Simulation summary

Ni4CuAl3 in P4/mmm, (110) slab, d_slab = 8.1 Å by GGA-PBEsol → work function 4.8 eV
MgPt6Ga in P4/mmm, Zn substituting for Pt (next to 4 Mg and 8 Pt), 1 in 24 by DFT-LDA → density of states within about 0.4 eV of the Fermi level 0.641 states/eV per atom
MgTi2Ir2 in P4/mbm, (100) slab, d_slab = 11.1 Å by r²SCAN → mean distance to the nearest neighbour 2.607 Å, distance between the film's outermost nuclei 9.667 Å, shortest distance between two atoms 2.482 Å
VRh2Ga in I4/mmm, (100) slab, d_slab = 5.9 Å by HISS → density of states within about 0.2 eV of the Fermi level 0.271 states/eV per atom, spin polarisation near the Fermi level 15.13 %, largest spin moment on one atom 2.368 μB
HfZrS2Se2 in P3m1 by rVV10 → computed widest gap near the Fermi level 0.603 eV, computed gap between filled and empty levels 0.603 eV
InSb2S4F, As substituting for Sb (5-fold site) in a sheet, 1 in 8 by r²SCAN → substitution energy 0.3 eV
Co3AlSi5 in P-1 by r²SCAN → density of states within about 0.4 eV of the Fermi level 0.453 states/eV per atom
BaPt2P in Fddd by OFR2 → density of states within about 0.4 eV of the Fermi level 0.360 states/eV per atom